Compound	Symmetry	Theory	Net magnetic moment [μB/atom]
KCoS2	C2/c	r²SCAN	0.13